Compound & Symmetry & System & Functional & Remark & Result \\
\hline
Pt15Hg2Pb4Bi8Te2 & R-3m & (0001) surface & RPBE & - & adsorption energy of O by RPBE 1.85 eV; adsorption energy of OOH by RPBE 3.90 eV; adsorption energy of O less that of OOH by RPBE -2.05 eV \\
PdCu3N & Pm-3m & (100) surface & RPBE & - & adsorption energy of O by RPBE 1.02 eV; adsorption energy of CO by RPBE -1.29 eV; adsorption energy of O less that of CO by RPBE 2.32 eV \\
IrOs₃Er₂ & P6₃/mmc, no. 194 & - & RPBE & −1.22 eV on another face & adsorption energy of O by RPBE -1.66 eV \\
L12 Pd₃Y (111) & Pm3̄m, no. 221 & slab: large & RPBE & - & adsorption energy of O by RPBE 0.30 eV \\